Relaxed structures from a DFT study of these cases:
- atomic F on the Si-terminated IrSi(011) surface; axes b < a < c, 1.3 F atoms/nm²
- subsurface interstitial F under the Si-terminated IrSi(011) surface; axes b < a < c, 1.3 F atoms/nm²
- inward diffusion of F at the Si-terminated IrSi(011) surface; axes b < a < c, 1.3 F atoms/nm²
- outward diffusion of F at the Si-terminated IrSi(011) surface; axes b < a < c, 1.3 F atoms/nm²
- the transition state for diffusion of F into the Si-terminated IrSi(011) surface; axes b < a < c, 1.3 F atoms/nm²

They can include metastable forms, forms that only their symmetry keeps from distorting, and reference structures, such as a clean host or a free molecule. Many lattices were held, and may come from another functional. Learned potentials proposed many of the starting structures, and made any amorphous part.

A slab (1 F, 32 Ir and 32 Si atoms), relaxed in rev-vdW-DF2 with the first 20 atoms held:
65
Lattice="9.0045 0 0 -2.1388 8.7468 0 0 0 24.1" pbc="T T F"
Si 1.628 0.965 5.5
Si 7.384 2.563 5.5
Si 5.061 5.339 5.5
Si 1.812 6.936 5.5
Ir 3.87 0.513 6.288
Ir 8.356 0.492 6.288
Ir 2.784 4.865 6.288
Ir 7.303 4.887 6.288
Ir 0.675 2.987 6.55
Ir 5.194 3.008 6.55
Ir -0.377 7.381 6.55
Ir 4.108 7.36 6.55
Si 6.166 0.937 7.338
Si 2.918 2.535 7.338
Si 0.594 5.311 7.338
Si 6.351 6.908 7.338
Si 2.835 0.018 8.418
Si 8.591 1.615 8.418
Si 6.268 4.391 8.418
Si 3.02 5.989 8.418
Ir -0.474 3.932 9.242
Ir 3.999 3.908 9.247
Ir -1.572 8.281 9.24
Ir 2.959 8.303 9.252
Ir 0.842 6.442 9.45
Ir 1.883 2.03 9.464
Ir 6.415 2.066 9.465
Ir 5.315 6.396 9.465
Si 4.142 1.593 10.223
Si 1.796 4.356 10.238
Si -1.423 5.968 10.211
Si 5.229 8.716 10.229
Si 0.725 0.736 11.332
Si 7.404 3.496 11.335
Si 4.15 5.094 11.344
Si 1.834 7.864 11.343
Ir 5.126 3.026 12.117
Ir 0.631 3.054 12.12
Ir -0.449 7.405 12.091
Ir 4.071 7.413 12.13
Ir 3.005 1.158 12.276
Ir 7.525 1.175 12.287
Ir 1.955 5.543 12.311
Ir 6.443 5.529 12.257
Si 5.253 0.702 13.137
Si 2.929 3.472 13.14
Si -0.328 5.092 13.149
Si 6.361 7.843 13.103
Si -0.373 2.475 14.285
Si 5.467 4.131 14.281
Si 3.078 6.863 14.334
Si -0.121 8.506 14.275
Ir 1.953 2.086 14.94
Ir 5.397 6.458 14.886
Ir 6.365 1.959 14.951
Ir 0.794 6.353 14.981
Ir 4.25 0.138 15.179
Ir 8.779 0.212 15.151
Ir 7.687 4.513 15.226
Ir 3.247 4.582 15.206
Si 4.201 2.485 15.806
Si 0.947 4.076 15.798
Si -1.407 6.882 15.801
Si 4.38 8.456 15.997
F 4.338 8.275 17.614

A slab (1 F, 32 Ir and 32 Si atoms), relaxed in rev-vdW-DF2 with the first 20 atoms held:
65
Lattice="9.0045 0 0 -2.1388 8.7468 0 0 0 24.1" pbc="T T F"
Si 1.628 0.965 5.5
Si 7.384 2.563 5.5
Si 5.061 5.339 5.5
Si 1.812 6.936 5.5
Ir 3.87 0.513 6.288
Ir 8.356 0.492 6.288
Ir 2.784 4.865 6.288
Ir 7.303 4.887 6.288
Ir 0.675 2.987 6.55
Ir 5.194 3.008 6.55
Ir -0.377 7.381 6.55
Ir 4.108 7.36 6.55
Si 6.166 0.937 7.338
Si 2.918 2.535 7.338
Si 0.594 5.311 7.338
Si 6.351 6.908 7.338
Si 2.835 0.018 8.418
Si 8.591 1.615 8.418
Si 6.268 4.391 8.418
Si 3.02 5.989 8.418
Ir 3.991 3.908 9.191
Ir -1.577 8.283 9.239
Ir 2.941 8.304 9.249
Ir -0.516 3.922 9.263
Ir 1.884 2.016 9.431
Ir 5.324 6.395 9.39
Ir 6.384 2.064 9.467
Ir 0.812 6.427 9.458
Si 7.423 0.025 10.239
Si 1.788 4.311 10.184
Si 4.124 1.616 10.346
Si 7.527 5.947 10.352
Si 4.397 4.912 11.334
Si 1.935 7.775 11.344
Si 0.894 0.595 11.382
Si 7.535 3.383 11.413
Ir 4.275 7.333 11.845
Ir 0.776 2.91 12.14
Ir 2.103 5.368 12.189
Ir -0.279 7.29 12.207
Ir 7.716 0.993 12.42
Ir 5.317 2.94 12.369
Ir 3.224 1.022 12.491
Ir 6.64 5.413 12.57
Si 5.455 0.599 13.226
Si 3.053 3.404 13.349
Si -0.036 5.009 13.285
Si 6.501 7.69 13.318
F 3.445 6.552 13.745
Si -0.082 2.282 14.315
Si 0.157 8.205 14.415
Si 5.631 4.041 14.521
Ir 6.613 1.849 15.018
Ir 2.2 1.836 15.145
Ir 7.935 4.335 15.277
Ir 2.361 8.732 15.345
Ir 0.102 0.03 15.367
Ir 1.017 6.158 15.471
Ir 5.683 6.255 15.484
Si 3.322 6.588 15.497
Ir 3.47 4.268 15.637
Si 4.475 2.231 15.997
Si 1.123 3.786 15.968
Si 4.718 8.445 15.962
Si -1.119 6.692 16.086

A slab (1 F, 32 Ir and 32 Si atoms), relaxed in rev-vdW-DF2 with the first 20 atoms held:
65
Lattice="9.0045 0 0 -2.1388 8.7468 0 0 0 24.1" pbc="T T F"
Si 1.628 0.965 5.5
Si 7.384 2.563 5.5
Si 5.061 5.339 5.5
Si 1.812 6.936 5.5
Ir 3.87 0.513 6.288
Ir 8.356 0.492 6.288
Ir 2.784 4.865 6.288
Ir 7.303 4.887 6.288
Ir 0.675 2.987 6.55
Ir 5.194 3.008 6.55
Ir -0.377 7.381 6.55
Ir 4.108 7.36 6.55
Si 6.166 0.937 7.338
Si 2.918 2.535 7.338
Si 0.594 5.311 7.338
Si 6.351 6.908 7.338
Si 2.835 0.018 8.418
Si 8.591 1.615 8.418
Si 6.268 4.391 8.418
Si 3.02 5.989 8.418
Ir -0.485 3.938 9.24
Ir -1.571 8.29 9.249
Ir 2.949 8.314 9.192
Ir 4.002 3.943 9.269
Ir 6.424 2.065 9.43
Ir 0.847 6.432 9.388
Ir 1.886 2.057 9.459
Ir 5.308 6.428 9.468
Si 4.172 1.61 10.184
Si 7.538 5.905 10.235
Si 5.204 8.73 10.341
Si 1.804 4.398 10.351
Si 0.835 0.652 11.343
Si 2.06 7.687 11.335
Si 7.562 3.37 11.381
Si 4.288 5.007 11.415
Ir -0.318 7.231 11.845
Ir 5.282 2.935 12.133
Ir 3.21 1.06 12.188
Ir 0.78 2.918 12.205
Ir 6.651 5.398 12.412
Ir 4.194 7.266 12.372
Ir 7.699 1.006 12.482
Ir 2.104 5.393 12.57
Si 6.502 7.688 13.224
Si 5.345 0.608 13.346
Si 3.053 3.225 13.28
Si -0.141 4.986 13.315
F 0.242 8.225 13.746
Si 5.695 3.918 14.309
Si -0.005 2.279 14.412
Si 3.198 6.698 14.521
Ir 5.562 6.265 15.012
Ir 6.673 1.807 15.14
Ir 0.009 0.011 15.347
Ir 3.465 4.388 15.271
Ir 7.924 4.278 15.367
Ir 2.187 1.931 15.464
Ir 1.063 6.124 15.49
Si 0.18 8.337 15.501
Ir 2.469 8.745 15.637
Si 4.52 2.392 15.964
Si -1.294 6.54 15.961
Si 4.686 8.252 15.995
Si 1.164 3.879 16.083

A slab (1 F, 32 Ir and 32 Si atoms), relaxed in rev-vdW-DF2 with the first 20 atoms held:
65
Lattice="9.0045 0 0 -2.1388 8.7468 0 0 0 24.1" pbc="T T F"
Si 1.628 0.965 5.5
Si 7.384 2.563 5.5
Si 5.061 5.339 5.5
Si 1.812 6.936 5.5
Ir 3.87 0.513 6.288
Ir 8.356 0.492 6.288
Ir 2.784 4.865 6.288
Ir 7.303 4.887 6.288
Ir 0.675 2.987 6.55
Ir 5.194 3.008 6.55
Ir -0.377 7.381 6.55
Ir 4.108 7.36 6.55
Si 6.166 0.937 7.338
Si 2.918 2.535 7.338
Si 0.594 5.311 7.338
Si 6.351 6.908 7.338
Si 2.835 0.018 8.418
Si 8.591 1.615 8.418
Si 6.268 4.391 8.418
Si 3.02 5.989 8.418
Ir 3.966 3.935 9.128
Ir -0.508 3.91 9.239
Ir 2.965 8.289 9.247
Ir 5.368 6.439 9.293
Ir -1.568 8.324 9.261
Ir 6.36 2.089 9.447
Ir 1.928 2.027 9.485
Ir 0.82 6.43 9.457
Si 7.38 0.034 10.316
Si 4.155 1.531 10.337
Si 1.721 4.354 10.337
Si -1.43 5.928 10.387
Si 0.924 0.507 11.416
Si 7.609 3.228 11.391
Si 4.083 4.337 11.396
F 4.989 5.789 11.417
Si 2.045 7.68 11.404
Ir 0.812 2.816 12.241
Ir -0.184 7.238 12.293
Ir 5.441 2.766 12.429
Ir 7.781 0.85 12.518
Ir 3.206 1.006 12.458
Ir 2.211 5.264 12.532
Ir 6.943 5.206 12.663
Ir 4.025 7.374 12.652
Si 0.037 4.835 13.428
Si 6.605 7.582 13.357
Si 5.323 0.537 13.52
Si 3.061 3.198 13.48
Si -0.054 2.215 14.444
Si 5.711 3.904 14.531
Si 0.209 8.235 14.496
Si 3.291 6.579 14.697
Ir 6.646 1.737 15.196
Ir 5.655 6.217 15.183
Ir 2.235 1.781 15.297
Ir 1.076 6.073 15.32
Ir -2.053 8.707 15.424
Ir 3.504 4.301 15.509
Ir 7.953 4.251 15.458
Ir 2.357 8.647 15.661
Si -1.109 6.616 16.025
Si 4.677 8.232 16.04
Si 4.499 2.249 16.117
Si 1.185 3.77 16.096

A slab (1 F, 32 Ir and 32 Si atoms), relaxed in rev-vdW-DF2 with the first 20 atoms held:
65
Lattice="9.0045 0 0 -2.1388 8.7468 0 0 0 24.1" pbc="T T F"
Si 1.628 0.965 5.5
Si 7.384 2.563 5.5
Si 5.061 5.339 5.5
Si 1.812 6.936 5.5
Ir 3.87 0.513 6.288
Ir 8.356 0.492 6.288
Ir 2.784 4.865 6.288
Ir 7.303 4.887 6.288
Ir 0.675 2.987 6.55
Ir 5.194 3.008 6.55
Ir -0.377 7.381 6.55
Ir 4.108 7.36 6.55
Si 6.166 0.937 7.338
Si 2.918 2.535 7.338
Si 0.594 5.311 7.338
Si 6.351 6.908 7.338
Si 2.835 0.018 8.418
Si 8.591 1.615 8.418
Si 6.268 4.391 8.418
Si 3.02 5.989 8.418
Ir -0.474 3.935 9.213
Ir 3.998 3.911 9.272
Ir -1.556 8.276 9.276
Ir 2.944 8.313 9.263
Ir 0.849 6.433 9.386
Ir 1.878 2.047 9.468
Ir 6.41 2.06 9.474
Ir 5.331 6.389 9.503
Si -1.399 5.956 10.173
Si 5.242 8.704 10.249
Si 4.11 1.604 10.285
Si 1.8 4.393 10.307
Si 7.456 3.438 11.3
Si 1.858 7.843 11.323
Si 0.753 0.711 11.366
Si 4.202 5.083 11.367
Ir -0.277 7.3 11.928
Ir 4.043 7.472 12.118
Ir 0.681 3.023 12.176
Ir 5.121 2.961 12.191
Ir 6.52 5.335 12.238
Ir 7.542 1.182 12.277
Ir 2.983 1.09 12.409
Ir 2.093 5.478 12.459
Si -0.218 5.067 13.145
Si 5.246 0.724 13.181
Si 2.962 3.401 13.242
F 6.899 7.285 13.278
Si 5.611 8.203 13.864
Si -0.338 2.485 14.345
Si 5.465 4.307 14.343
Si 3.127 6.942 14.393
Si -0.131 8.638 14.512
Ir 6.383 2.053 14.948
Ir 0.776 6.468 14.951
Ir 1.948 2.188 15.163
Ir 7.683 4.616 15.182
Ir 4.268 0.248 15.259
Ir 3.241 4.676 15.254
Ir 5.258 6.587 15.593
Ir 8.827 0.353 15.686
Si 4.234 2.604 15.893
Si 0.914 4.198 15.868
Si -1.356 6.924 15.962
Si 4.276 8.659 16.228

A slab (1 F, 32 Ir and 32 Si atoms), relaxed in rev-vdW-DF2 with the first 20 atoms held:
65
Lattice="9.0045 0 0 -2.1388 8.7468 0 0 0 24.1" pbc="T T F"
Si 1.628 0.965 5.5
Si 7.384 2.563 5.5
Si 5.061 5.339 5.5
Si 1.812 6.936 5.5
Ir 3.87 0.513 6.288
Ir 8.356 0.492 6.288
Ir 2.784 4.865 6.288
Ir 7.303 4.887 6.288
Ir 0.675 2.987 6.55
Ir 5.194 3.008 6.55
Ir -0.377 7.381 6.55
Ir 4.108 7.36 6.55
Si 6.166 0.937 7.338
Si 2.918 2.535 7.338
Si 0.594 5.311 7.338
Si 6.351 6.908 7.338
Si 2.835 0.018 8.418
Si 8.591 1.615 8.418
Si 6.268 4.391 8.418
Si 3.02 5.989 8.418
Ir -1.524 8.225 8.989
Ir -0.526 3.917 9.244
Ir 2.854 8.302 9.152
Ir 4.027 3.908 9.287
Ir 1.858 2.039 9.433
Ir 6.441 1.965 9.503
Ir 0.876 6.359 9.517
Ir 5.309 6.444 9.462
Si -1.4 5.97 10.323
Si 4.137 1.615 10.376
Si 1.83 4.33 10.394
Si 4.775 8.609 10.517
F 8.731 0.202 10.834
Si 1.423 0.758 11.439
Si 7.704 3.33 11.433
Si 4.411 5.022 11.408
Si 2.163 7.725 11.435
Ir 5.403 2.986 12.214
Ir -0.137 7.368 12.287
Ir 0.928 2.897 12.392
Ir 2.221 5.43 12.504
Ir 6.817 5.405 12.472
Ir 4.4 7.286 12.458
Ir 3.483 1.021 12.628
Ir 7.802 1.129 12.871
Si 3.229 3.376 13.329
Si 6.69 7.678 13.335
Si -0.034 4.974 13.39
Si 5.617 0.644 13.523
Si 5.786 3.91 14.446
Si 0.211 8.338 14.495
Si -0.056 2.337 14.626
Si 3.341 6.678 14.573
Ir 5.693 6.27 15.136
Ir 2.27 1.931 15.171
Ir 1.098 6.186 15.259
Ir 0.108 0.038 15.386
Ir 6.674 1.827 15.447
Ir 3.557 4.41 15.412
Ir -1.028 4.352 15.486
Ir 2.405 8.727 15.511
Si -1.086 6.712 16.031
Si 4.497 2.353 16.093
Si 1.272 3.922 16.055
Si 4.689 8.238 16.076

A slab (1 F, 32 Ir and 32 Si atoms), relaxed in rev-vdW-DF2 with the first 20 atoms held:
65
Lattice="9.0045 0 0 -2.1388 8.7468 0 0 0 24.1" pbc="T T F"
Si 1.628 0.965 5.5
Si 7.384 2.563 5.5
Si 5.061 5.339 5.5
Si 1.812 6.936 5.5
Ir 3.87 0.513 6.288
Ir 8.356 0.492 6.288
Ir 2.784 4.865 6.288
Ir 7.303 4.887 6.288
Ir 0.675 2.987 6.55
Ir 5.194 3.008 6.55
Ir -0.377 7.381 6.55
Ir 4.108 7.36 6.55
Si 6.166 0.937 7.338
Si 2.918 2.535 7.338
Si 0.594 5.311 7.338
Si 6.351 6.908 7.338
Si 2.835 0.018 8.418
Si 8.591 1.615 8.418
Si 6.268 4.391 8.418
Si 3.02 5.989 8.418
Ir -0.489 3.947 9.208
Ir 3.992 3.903 9.218
Ir -1.574 8.276 9.16
Ir 2.944 8.313 9.196
Ir 0.824 6.438 9.442
Ir 1.888 2.022 9.493
Ir 6.446 2.055 9.488
Ir 5.312 6.406 9.469
Si 4.188 1.598 10.267
Si 1.787 4.348 10.346
Si -1.437 5.957 10.319
Si 5.242 8.693 10.268
Si 0.935 0.517 11.318
Si 4.262 5.064 11.325
Si 1.995 7.693 11.291
Si 7.61 3.366 11.359
Ir 5.177 3.125 12.087
Ir -0.204 7.252 12.246
Ir 7.932 0.852 12.346
Ir 3.149 1.067 12.311
Ir 0.785 2.9 12.339
Ir 4.201 7.296 12.276
Ir 2.139 5.382 12.486
Ir 6.712 5.38 12.468
Si 3.099 3.329 13.287
Si 6.591 7.63 13.312
Si 5.011 0.18 13.377
F 6.106 1.453 13.435
Si -0.125 4.918 13.354
Si 0.152 8.316 14.418
Si -0.172 2.248 14.503
Si 5.72 3.912 14.459
Si 3.357 6.62 14.507
Ir 2.228 1.878 15.1
Ir 1.056 6.147 15.183
Ir 5.66 6.259 15.171
Ir 0.059 0.019 15.359
Ir 3.495 4.36 15.379
Ir 7.926 4.299 15.484
Ir 2.358 8.668 15.58
Ir 6.685 1.932 15.936
Si 1.204 3.868 15.972
Si -1.102 6.682 16.01
Si 4.657 8.293 16.037
Si 4.421 2.303 16.115

A slab (1 F, 32 Ir and 32 Si atoms), relaxed in rev-vdW-DF2 with the first 20 atoms held:
65
Lattice="9.0045 0 0 -2.1388 8.7468 0 0 0 24.1" pbc="T T F"
Si 1.628 0.965 5.5
Si 7.384 2.563 5.5
Si 5.061 5.339 5.5
Si 1.812 6.936 5.5
Ir 3.87 0.513 6.288
Ir 8.356 0.492 6.288
Ir 2.784 4.865 6.288
Ir 7.303 4.887 6.288
Ir 0.675 2.987 6.55
Ir 5.194 3.008 6.55
Ir -0.377 7.381 6.55
Ir 4.108 7.36 6.55
Si 6.166 0.937 7.338
Si 2.918 2.535 7.338
Si 0.594 5.311 7.338
Si 6.351 6.908 7.338
Si 2.835 0.018 8.418
Si 8.591 1.615 8.418
Si 6.268 4.391 8.418
Si 3.02 5.989 8.418
Ir -0.485 3.941 9.19
Ir 4.001 3.916 9.248
Ir 2.948 8.312 9.24
Ir -1.569 8.317 9.268
Ir 6.42 2.057 9.389
Ir 0.853 6.437 9.43
Ir 1.875 2.055 9.467
Ir 5.318 6.431 9.459
Si 4.104 1.532 10.237
Si -1.398 5.985 10.182
Si 1.772 4.356 10.342
Si 7.377 0.024 10.353
Si 7.637 3.31 11.334
Si 4.272 5.022 11.343
Si 0.86 0.631 11.414
Si 1.994 7.742 11.382
Ir 5.258 2.855 11.847
Ir -0.284 7.307 12.133
Ir 6.649 5.432 12.187
Ir 4.217 7.288 12.207
Ir 3.224 1.023 12.416
Ir 0.767 2.89 12.368
Ir 2.132 5.377 12.483
Ir 7.682 1.016 12.572
Si 3.072 3.313 13.229
Si 5.437 0.61 13.313
Si -0.219 4.98 13.344
Si 6.489 7.593 13.285
F 5.812 3.861 13.745
Si 0.128 8.289 14.309
Si 3.436 6.648 14.416
Si -0.224 2.325 14.518
Ir 2.137 1.889 15.021
Ir 1.107 6.179 15.142
Ir 0.038 0.015 15.272
Ir 3.448 4.381 15.352
Ir 2.36 8.649 15.364
Ir 6.643 1.75 15.482
Si 5.76 3.962 15.499
Ir 5.627 6.303 15.476
Ir -0.957 4.371 15.633
Si 4.288 2.164 15.96
Si 1.258 3.876 15.997
Si -1.046 6.765 15.964
Si 4.603 8.254 16.083

A slab (1 F, 32 Ir and 32 Si atoms), relaxed in rev-vdW-DF2 with the first 20 atoms held:
65
Lattice="9.0045 0 0 -2.1388 8.7468 0 0 0 24.1" pbc="T T F"
Si 1.628 0.965 5.5
Si 7.384 2.563 5.5
Si 5.061 5.339 5.5
Si 1.812 6.936 5.5
Ir 3.87 0.513 6.288
Ir 8.356 0.492 6.288
Ir 2.784 4.865 6.288
Ir 7.303 4.887 6.288
Ir 0.675 2.987 6.55
Ir 5.194 3.008 6.55
Ir -0.377 7.381 6.55
Ir 4.108 7.36 6.55
Si 6.166 0.937 7.338
Si 2.918 2.535 7.338
Si 0.594 5.311 7.338
Si 6.351 6.908 7.338
Si 2.835 0.018 8.418
Si 8.591 1.615 8.418
Si 6.268 4.391 8.418
Si 3.02 5.989 8.418
Ir -0.473 3.934 9.201
Ir 3.995 3.898 9.246
Ir -1.572 8.29 9.22
Ir 2.94 8.301 9.254
Ir 1.869 2.04 9.44
Ir 6.408 2.05 9.457
Ir 0.861 6.434 9.454
Ir 5.299 6.413 9.462
Si -1.388 5.995 10.146
Si 5.232 8.721 10.247
Si 4.103 1.559 10.258
Si 1.799 4.35 10.271
Si 0.827 0.672 11.342
Si 7.478 3.451 11.319
Si 4.198 5.089 11.352
Si 1.927 7.824 11.393
Ir 5.16 3.029 12.005
Ir 0.673 2.972 12.147
Ir 6.564 5.548 12.111
Ir -0.337 7.394 12.185
Ir 4.154 7.355 12.222
Ir 7.551 1.154 12.331
Ir 3.139 1.108 12.408
Ir 2.02 5.465 12.377
Si 6.446 7.855 13.146
Si -0.261 5.017 13.234
Si 5.357 0.638 13.284
Si 2.924 3.4 13.264
F 5.997 5.113 14.242
Si -0.163 2.176 14.311
Si 5.336 3.538 14.265
Si 0.031 8.31 14.387
Si 3.377 6.683 14.455
Ir 2.118 1.881 15.125
Ir 1.014 6.179 15.092
Ir 6.595 1.844 15.239
Ir 2.287 8.727 15.349
Ir 6.781 8.663 15.317
Ir -1.022 4.227 15.401
Ir 3.415 4.392 15.464
Si -1.27 6.603 15.94
Si 1.136 3.876 15.95
Ir 5.246 6.368 16.068
Si 4.332 2.271 16.179
Si 4.465 8.424 16.261

A slab (1 F, 32 Ir and 32 Si atoms), relaxed in rev-vdW-DF2 with the first 20 atoms held:
65
Lattice="9.0045 0 0 -2.1388 8.7468 0 0 0 24.1" pbc="T T F"
Si 1.628 0.965 5.5
Si 7.384 2.563 5.5
Si 5.061 5.339 5.5
Si 1.812 6.936 5.5
Ir 3.87 0.513 6.288
Ir 8.356 0.492 6.288
Ir 2.784 4.865 6.288
Ir 7.303 4.887 6.288
Ir 0.675 2.987 6.55
Ir 5.194 3.008 6.55
Ir -0.377 7.381 6.55
Ir 4.108 7.36 6.55
Si 6.166 0.937 7.338
Si 2.918 2.535 7.338
Si 0.594 5.311 7.338
Si 6.351 6.908 7.338
Si 2.835 0.018 8.418
Si 8.591 1.615 8.418
Si 6.268 4.391 8.418
Si 3.02 5.989 8.418
Ir -0.477 3.934 9.23
Ir 3.998 3.908 9.247
Ir -1.568 8.277 9.23
Ir 2.954 8.305 9.243
Ir 1.88 2.032 9.467
Ir 6.418 2.063 9.466
Ir 0.842 6.437 9.451
Ir 5.321 6.393 9.466
Si 4.14 1.589 10.239
Si -1.417 5.965 10.229
Si 5.237 8.709 10.229
Si 1.796 4.353 10.254
Si 0.763 0.71 11.335
Si 7.444 3.482 11.337
Si 1.863 7.828 11.343
Si 4.175 5.062 11.354
Ir 5.171 3 12.138
Ir -0.421 7.384 12.114
Ir 4.096 7.383 12.133
Ir 0.651 3.023 12.159
Ir 3.056 1.126 12.319
Ir 7.568 1.134 12.283
Ir 1.974 5.502 12.345
Ir 6.472 5.514 12.295
Si 5.294 0.657 13.15
Si 2.965 3.441 13.18
Si 6.406 7.835 13.155
Si -0.338 5.03 13.259
Si -0.244 2.43 14.321
Si 5.614 4.112 14.265
Si 3.143 6.767 14.297
Si -0.024 8.437 14.298
Ir 6.484 1.888 14.91
Ir 2.064 2.019 15.028
Ir 0.882 6.258 15.022
Ir 5.488 6.414 14.959
Ir 4.349 0.071 15.26
Ir 8.898 0.16 15.251
Ir 3.368 4.518 15.253
Ir 7.806 4.434 15.543
Si 4.328 2.435 15.795
Si 1.093 4.006 15.912
Si -1.285 6.818 15.851
Si 4.462 8.375 15.853
F 6.656 3.8 17.127

A slab (1 F, 32 Ir and 32 Si atoms), relaxed in rev-vdW-DF2 with the first 20 atoms held:
65
Lattice="9.0045 0 0 -2.1388 8.7468 0 0 0 24.1" pbc="T T F"
Si 1.628 0.965 5.5
Si 7.384 2.563 5.5
Si 5.061 5.339 5.5
Si 1.812 6.936 5.5
Ir 3.87 0.513 6.288
Ir 8.356 0.492 6.288
Ir 2.784 4.865 6.288
Ir 7.303 4.887 6.288
Ir 0.675 2.987 6.55
Ir 5.194 3.008 6.55
Ir -0.377 7.381 6.55
Ir 4.108 7.36 6.55
Si 6.166 0.937 7.338
Si 2.918 2.535 7.338
Si 0.594 5.311 7.338
Si 6.351 6.908 7.338
Si 2.835 0.018 8.418
Si 8.591 1.615 8.418
Si 6.268 4.391 8.418
Si 3.02 5.989 8.418
Ir -0.481 3.94 9.224
Ir 2.951 8.309 9.212
Ir 4.007 3.928 9.258
Ir -1.571 8.296 9.263
Ir 6.416 2.065 9.424
Ir 0.851 6.437 9.397
Ir 1.879 2.056 9.456
Ir 5.321 6.425 9.485
Si 4.147 1.585 10.185
Si -1.438 5.926 10.208
Si 7.349 0 10.328
Si 1.797 4.382 10.324
Si 2.016 7.737 11.347
Si 0.801 0.686 11.365
Si 7.524 3.392 11.351
Si 4.238 5.059 11.372
Ir -0.348 7.263 11.872
Ir 5.216 2.965 12.014
Ir 3.153 1.085 12.217
Ir 0.726 2.96 12.212
Ir 4.177 7.324 12.31
Ir 6.573 5.439 12.368
Ir 7.647 1.054 12.48
Ir 2.1 5.401 12.519
Si 6.531 7.728 13.21
Si 5.296 0.617 13.349
Si 3.01 3.254 13.304
Si -0.187 5.041 13.264
F 0.268 8.057 13.866
Si 5.696 3.894 14.127
Si -0.124 2.356 14.399
Si 3.247 6.673 14.432
Ir 5.528 6.316 14.996
Ir 6.558 1.819 15.137
Ir 8.96 0.116 15.243
Ir 1.087 6.061 15.212
Ir 2.117 1.948 15.375
Ir 3.562 4.358 15.37
Ir 7.895 4.356 15.362
Ir 2.4 8.643 15.612
Si -0.019 8.152 15.679
Si 4.422 2.254 15.996
Si 4.681 8.274 16.01
Si 1.143 3.933 16.092
Si 5.799 4.563 16.63

A slab (1 F, 32 Ir and 32 Si atoms), relaxed in rev-vdW-DF2 with the first 20 atoms held:
65
Lattice="9.0045 0 0 -2.1388 8.7468 0 0 0 24.1" pbc="T T F"
Si 1.628 0.965 5.5
Si 7.384 2.563 5.5
Si 5.061 5.339 5.5
Si 1.812 6.936 5.5
Ir 3.87 0.513 6.288
Ir 8.356 0.492 6.288
Ir 2.784 4.865 6.288
Ir 7.303 4.887 6.288
Ir 0.675 2.987 6.55
Ir 5.194 3.008 6.55
Ir -0.377 7.381 6.55
Ir 4.108 7.36 6.55
Si 6.166 0.937 7.338
Si 2.918 2.535 7.338
Si 0.594 5.311 7.338
Si 6.351 6.908 7.338
Si 2.835 0.018 8.418
Si 8.591 1.615 8.418
Si 6.268 4.391 8.418
Si 3.02 5.989 8.418
Ir -0.483 3.939 9.22
Ir 3.999 3.902 9.239
Ir -1.57 8.286 9.255
Ir 2.949 8.304 9.258
Ir 1.872 2.035 9.448
Ir 0.858 6.433 9.435
Ir 6.415 2.053 9.45
Ir 5.321 6.402 9.477
Si 4.116 1.567 10.22
Si 1.786 4.344 10.248
Si -1.402 5.979 10.213
Si 5.233 8.729 10.261
Si 7.434 3.463 11.314
Si 4.153 5.112 11.323
Si 0.767 0.695 11.384
Si 1.888 7.834 11.379
Ir 5.121 3.011 11.983
Ir -0.394 7.314 12.059
Ir 0.654 3.026 12.15
Ir 4.113 7.418 12.173
Ir 3.031 1.115 12.276
Ir 7.558 1.16 12.346
Ir 6.436 5.508 12.262
Ir 2.006 5.498 12.354
Si -0.319 5.083 13.119
Si 6.521 7.817 13.135
Si 5.25 0.715 13.19
Si 2.927 3.381 13.18
Si 5.541 4.053 14.069
Si -0.322 2.483 14.33
Si 3.026 6.824 14.277
Ir 5.317 6.492 14.836
Ir 0.756 6.422 14.865
Ir 6.398 1.949 15.021
Ir 8.871 0.228 15.113
Ir 1.941 2.107 15.149
Ir 7.695 4.536 15.231
Ir 4.303 0.083 15.309
Ir 3.38 4.526 15.257
Si 0.987 4.233 15.813
Si 4.485 8.448 15.836
Si 4.239 2.421 15.856
Si -0.167 8.388 15.992
Si 5.628 4.853 16.55
F -0.185 8.262 17.624

A slab (1 F, 32 Ir and 32 Si atoms), relaxed in rev-vdW-DF2 with the first 20 atoms held:
65
Lattice="9.0045 0 0 -2.1388 8.7468 0 0 0 24.1" pbc="T T F"
Si 1.628 0.965 5.5
Si 7.384 2.563 5.5
Si 5.061 5.339 5.5
Si 1.812 6.936 5.5
Ir 3.87 0.513 6.288
Ir 8.356 0.492 6.288
Ir 2.784 4.865 6.288
Ir 7.303 4.887 6.288
Ir 0.675 2.987 6.55
Ir 5.194 3.008 6.55
Ir -0.377 7.381 6.55
Ir 4.108 7.36 6.55
Si 6.166 0.937 7.338
Si 2.918 2.535 7.338
Si 0.594 5.311 7.338
Si 6.351 6.908 7.338
Si 2.835 0.018 8.418
Si 8.591 1.615 8.418
Si 6.268 4.391 8.418
Si 3.02 5.989 8.418
Ir 2.913 8.377 9.096
Ir 4.002 3.941 9.246
Ir -1.561 8.272 9.233
Ir -0.505 3.942 9.256
Ir 0.853 6.422 9.412
Ir 1.921 2.022 9.48
Ir 6.419 2.055 9.476
Ir 5.292 6.428 9.491
Si 5.284 8.74 10.332
Si 4.166 1.604 10.359
Si 1.803 4.33 10.385
Si -1.452 5.952 10.376
Si 2.769 7.016 10.926
Si 0.941 0.513 11.385
Si 7.643 3.303 11.412
Si 4.523 4.77 11.429
F 1.652 7.791 11.97
Ir 0.844 2.84 12.241
Ir 5.433 2.74 12.375
Ir 7.811 0.922 12.469
Ir 3.15 1.086 12.504
Ir 6.737 5.261 12.544
Ir 4.468 7.09 12.472
Ir -0.384 7.238 12.525
Ir 2.369 5.191 12.599
Si 5.598 0.488 13.332
Si -0.018 4.847 13.296
Si 3.165 3.161 13.432
Si 6.597 7.704 13.478
Si -0.028 2.249 14.463
Si 5.712 3.941 14.5
Si 3.318 6.631 14.531
Si 0.101 8.362 14.622
Ir 6.668 1.784 15.138
Ir 1.038 6.163 15.118
Ir 5.638 6.263 15.217
Ir 2.37 8.714 15.332
Ir 2.223 1.878 15.402
Ir -1.047 4.316 15.374
Ir 3.485 4.38 15.425
Ir 0.049 0.037 15.563
Si 1.179 3.894 16.027
Si -1.13 6.638 16.043
Si 4.608 8.267 16.035
Si 4.513 2.306 16.054
